Q: What does rev-vdW-DF2 give for MoHCp2 adsorbed on Si-terminated Mo3Si(110)?
A: The shortest bond from adsorbate Mo to surface Si is 2.65 Å, the shortest bond from adsorbate Mo to surface Mo is 3.36 Å, the shortest bond from adsorbate H to surface Mo is 2.00 Å, the longest Mo-C bond length within the adsorbate is 2.35 Å, the longest C-C bond length within the adsorbate is 1.44 Å and the Mo-H bond length within the adsorbate is 1.82 Å.

Task: estimate the rev-vdW-DF2 result for Mo(CH3NCH2)(N(CH3)2)3 adsorbed on Si-terminated hexagonal MoSi2(10-11) (remark: some starts fell apart, so it may be short-lived).
Answer: shortest bond from adsorbate Mo to surface Si 2.59 Å, shortest bond from adsorbate C to surface Si 1.95 Å, shortest bond from adsorbate N to surface Si 1.81 Å, longest Mo-N bond length within the adsorbate 2.46 Å and longest C-N bond length within the adsorbate 1.49 Å

Task: estimate the rev-vdW-DF2 result for Mo(OH)Cl4 surface species on a Mo5Si3(110) slab with silicon termination.
Answer: shortest bond from adsorbate Mo to surface Si 2.61 Å, shortest bond from adsorbate Mo to surface Mo 3.15 Å, shortest bond from adsorbate Cl to surface Mo 2.45 Å, shortest bond from adsorbate Cl to surface Si 2.31 Å, shortest bond from adsorbate O to surface Si 1.76 Å and longest Mo-Cl bond length within the adsorbate 2.59 Å